Calculated properties

CuHfSiAs (P4/nmm, no. 129) (r²SCAN geometry) was studied in HSE06 + Boltzmann transport with a constant relaxation time (remark: the same calculation in r2SCAN missed its lab check on Hall coefficients for a constant mean free path; a component's sign depends on the scattering that is assumed; so anisotropic that a polycrystal's value can lie far from the mean), where its low-field Hall coefficient R0 for H ∥ a at T = 295 K equals -3.57 ×10⁻¹⁰ m³/C, its ordinary part of the weak-field Hall coefficient at 295 K for H//c (RH < 0 if electron-like) equals 4.54 ×10⁻¹⁰ m³/C and its low-field ordinary Hall constant at 295 K, averaged over field directions (positive if hole-like) equals -0.868 ×10⁻¹⁰ m³/C. zb-AlN:Sc with Sc on 20.8% of cation sites (fully relaxed, single Al38Sc10N48 SQS) was studied in HSE06 on r2SCAN+rVV10 geometries (remark: not checked against measurements), where its ΔE relative to wurtzite equals 93.3 meV per formula unit. Fe in an interstitial position in beta-Ga2O3 (charge state +1, 3 unpaired electrons) was studied in r²SCAN (remark: rough, as an atom is too loosely held to be harmonic), where its on-site spring constant k_min of iron in the most compliant direction equals 4.3 eV/Å², its middle eigenvalue of the on-site force-constant matrix of Fe equals 9.2 eV/Å² and its maximum principal value of the onsite force-constant tensor Φii of the iron atom equals 31.1 eV/Å². Within PBE0-D3(BJ), gaseous Ni(guan)2 (guan: N,N'-diisopropyl-2-dimethylamidoguanidinato) (remark: a ground state's spin is unsure) is found to have an electric dipole moment of 0.00 D, an E_HOMO of -5.24 eV, a calculated ΔE_HOMO-LUMO of 5.00 eV, a zero point energy of 1526.4 kJ/mol, a S°_298 of 802 J/(mol K) and a harmonic ν̃ of the most intense IR band of 1565 1/cm. Within ωB97M-V//PBE0-D3(BJ), gaseous Cu(NH2) is found to have a spin multiplicity of the ground state of 1. Within PBEsol ΔSCF on r2SCAN+rVV10 geometries, a surface Al atom (bonded to 9 Al, and to Ru of the adsorbate; 0.2 Å above the adsorbate-free surface's top heavy atom; one of 3 alike) beside the adsorbed product of the step Ru(dmbd)(CO)3 → Ru(dmbd)(CO)2* + CO* (dmbd = 2,3-dimethylbutadiene) on bare Al(111) slab (surface coverage 0.91 nm⁻²) (remark: its lab check passed, but had no case like this; the product may have lower forms) is found to have an Al 2p3/2 BE (vs. EF, one-point calibration to experiment) of 72.88 eV and a ΔEB(Al 2p3/2) relative to the substrate line of 0.24 eV. Within CCSD(T)//PBE0-D3(BJ), the gas-phase reaction TiF(NMe2)3 → Ti(NMe2)3 + F is found to have a bond dissociation enthalpy at 298 K of 624.1 kJ/mol. Within r²SCAN, a free-standing 3.07 nm thick (111) film of CoSi2 (Fm-3m) (30 atomic layers, both faces Si-terminated and cut 0.77 Å above the next Co layer, with 8.2 O atoms/nm² adsorbed in an ordered layer on the top face) is found to have a perpendicular offset Δz of O above the highest-lying atom of the film of 1.01 angstrom and a closest contact distance from adsorbed oxygen to any silicon atom of 1.60 angstrom. Within LAK with a full core hole on r2SCAN geometries, the mean spectrum of 8 random O atoms in In-Ga-Zn oxide (amorphous, 1:3:2 metal atomic ratio) (sample 3, generated by quenching, no defect introduced, smeared by 1 eV, energy axis anchored to the peak position measured for ZnO) (remark: such values missed their lab check; a learned potential made the glass) is found to have an oxygen K-edge XAS onset (0.25 Mb cross-section threshold) of 531.94 eV, an O K-edge absorption centroid position in the 528–548 eV window of 538.55 eV, an energy of the 1st of 3 peaks in the oxygen K-edge X-ray absorption spectrum of 534.5 eV, an O K-edge photoabsorption peak location (no. 2 of 3) of 537.6 eV and an O K-edge absorption peak energy (3rd of 3 peaks) of 540.5 eV. Within LAK on r2SCAN geometries, a Ga atom (bonded to 4 O; 3.69 Å from the defect) at an O vacancy holding one H (charge +1; as H on metal; the missing O was bonded to 3 Ga; nearest metals Ga at 1.8 Å, Ga at 2.0 Å, Ga at 2.3 Å, Zn at 3.2 Å and Ga at 3.3 Å) in amorphous Ga-Zn oxide (Ga:Zn = 2:1) (remark: such values missed their lab check; a learned potential made the glass; the sign means little, as η is near 1) is found to have a C_Q(⁷¹Ga) of -10.5 MHz. Within DLPNO-CCSD(T)/CBS//B3LYP-D4 plus ωB97M-V/SMD solvation, the aqueous cleavage of the Si-O bond of SiF2-O in the ring SiF2O(SiH2O)2 (a cluster model of strained SiO2) by F⁻ (3 additional explicit water molecules, 1 M etchant, associative mechanism) (remark: this method missed its lab check; in ωB97M-V/SMD it lies below a neighboring minimum, so is no barrier from that side) is found to have a G(TS1) − G(separated reactants) for Si–F formation at 25 °C of 16.0 kJ/mol. Pt9Cu3B5 (P-62m) (r2SCAN structure) was studied in r2SCAN + spin-orbit coupling + Boltzmann transport with a constant mean free path (remark: the same calculation in r2SCAN missed its lab check; the mean Hall coefficient's sign depends on the scattering that is assumed; so anisotropic that a polycrystal's value can lie far from the mean), where its low-field Hall coefficient R0 for H ∥ a at T = 295 K equals -7.29 ×10⁻¹⁰ m³/C, its ordinary part of the weak-field Hall coefficient at 295 K for H//c (RH < 0 if electron-like) equals 12.1 ×10⁻¹⁰ m³/C and its low-field ordinary Hall constant at 295 K, averaged over field directions (positive if hole-like) equals -0.833 ×10⁻¹⁰ m³/C. Within transition-state theory on rev-vdW-DF2//r2SCAN+rVV10, ethanol adsorbed on amorphous MoO3 with 4.1 OH/nm² (model of the native oxide on Mo) (cell footprint 1.46 nm²) (remark: not checked against measurements; one patch of a glass that a learned potential made) is found to have an Arrhenius activation energy of molecular desorption at 250 °C of 0.99 eV, a base-10 logarithm of the rate constant for desorption of the intact molecule in s⁻¹ at 150 °C of 5.3, a base-10 logarithm of the rate constant for desorption of the intact molecule in s⁻¹ at 250 °C of 7.5, a base-10 logarithm of the rate constant for desorption of the intact molecule in s⁻¹ at 350 °C of 9.1 and a base-10 logarithm of the rate constant for desorption of the intact molecule in s⁻¹ at 450 °C of 10.1. Within scalar-relativistic PBE0, the isolated neutral Ir–Pt diatomic system (most stable electronic state found, E = 0 for the dissociated atoms) (remark: not checked against measurements) is found to have an interatomic potential energy U(r) at r = 0.45 Å of 7862.7 eV, an interatomic potential energy U(r) at r = 0.5 Å of 5475.2 eV, an interatomic potential energy U(r) at r = 0.6 Å of 2801.9 eV, an interatomic potential energy U(r) at r = 0.7 Å of 1548.2 eV, an interatomic potential energy U(r) at r = 0.8 Å of 890.6 eV and an interatomic potential energy U(r) at r = 0.9 Å of 526.0 eV. Within HSE, Al on Ga's site next to interstitial N in wurtzite GaN (P63mc) (charge 0, spin 1/2, about C1 symmetry, nucleus: N with 1 N at 1.36 Å, 1 Al at 1.85 Å and 1 Ga at 1.86 Å, part of the defect and with the most spin) is found to have an a_iso(¹⁴N) of 22.9 MHz, a ¹⁴N anisotropic hyperfine constant b (A∥ = a + 2b) of 30.0 MHz, an e²Qq/h (¹⁴N) of -4.20 MHz, a nuclear quadrupole coupling asymmetry η of 0.23, a Voronoi spin population of the atom of 0.570 electrons and an integrated s spin density inside the atomic PAW sphere of 0.015 electrons. the reaction Al(CH3)3* → Al(CH3)2* + CH3* on Al/Ni-terminated NiAl(110) precovered with 7.5 CH3 per nm² (0.94 nm² of surface per periodic cell) was studied in rev-vdW-DF2 (remark: this method missed its lab check on clean surfaces' barriers; the barrier may be too high, as the path starts above the reactants' lowest state; the saddle has no imaginary mode on a rigid slab; it binds differently on the clean surface), where its coverage-induced shift of the transition-state energy from its clean-surface value, both relative to the gas phase equals 1.33 eV. the dissociation of adsorbed TiNBr into adsorbed TiBr and adsorbed N on the N/Ti-terminated (100) surface of TiN was studied in rev-vdW-DF2 (remark: this method puts whole depositions too far uphill), where its ΔE_rxn (species adsorbed separately) equals 2.96 eV. H in an interstitial position in Ir (Fm-3m, no. 225) was studied in r2SCAN + defect scattering theory (remark: spin-orbit coupling would change it), where its dilute-limit defect resistivity per at.% equals 0.213 μΩ cm per at.%. substitutional chlorine on the sulfur sublattice of an unsupported 2H-WS2 monolayer at 4% tensile biaxial strain was studied in r2SCAN+rVV10 + spin-orbit coupling (remark: a shallow level, mostly set by the cell's size; depends on the cell's size; such values missed their lab check), where its E(+/0) - E_VBM equals 0.55 eV, its E_CBM - E(+/0) equals 0.43 eV and its ε(+1/0) vs. vacuum equals -5.12 eV. the symmetric (111)[1-10] tilt boundary of a β-Sn bicrystal was studied in r²SCAN (remark: not checked against measurements), where its bulk W_sep on the GB planes equals 1.05 J m-2. The vacancy-mediated jump of one Mg solute atom into an adjacent vacant Rh site in Rh (Fm-3m, no. 225) (2.69 Å hop along (0, 0.5, 0.5) in fractional coordinates) was studied in PBEsol + a wind-force scattering model (remark: the same calculation in r2SCAN missed its lab check; its sign is often wrong in transition metals), where its electron-wind coefficient K = Z*_wind ρ for current along the jump (negative for a push along the electron flow) equals 27 uOhm cm. Within LDA, antipolar orthorhombic Pbca HfO2 with a cerium cation fraction of 18.8% (fully relaxed, single Hf26Ce6O64 SQS) is found to have a pseudocubic short-axis length of 5.051 angstrom, a middle pseudocubic lattice parameter of 5.085 angstrom and a pseudocubic long-axis length of 5.224 angstrom. Pt substituting for Si in beta-Si3N4 (P6_3/m, no. 176) (charge -1, spin 1/2, about C1 symmetry, nucleus: N with 3 Si at 1.74 to 1.78 Å, 3.04 Å from the atom with the most spin) was studied in r2SCAN on HSE06 geometries (remark: in a test radical the isotropic part was over 25% off the all-electron value), where its a_iso(¹⁴N) equals 8.12 MHz and its ¹⁴N anisotropic hyperfine constant b (A∥ = a + 2b) equals 1.89 MHz. Pca2_1 ZrO2:(La,Al) with 3.12% La and 3.12% Al on the cation sublattice and 1.56% charge-compensating V_O on the O sublattice (zero stress, single Zr30LaAlO63 SQS, single domain, axis 1 ∥ long axis, axis 3 ∥ P (fluorite reference)) was studied in HSE (remark: not checked against measurements), where its second-order elastic constant C11 equals 335 GPa, its second-order elastic constant C22 equals 358 GPa, its second-order elastic constant C33 equals 359 GPa, its second-order elastic constant C23 equals 115 GPa, its second-order elastic constant C13 equals 95 GPa and its second-order elastic constant C12 equals 124 GPa.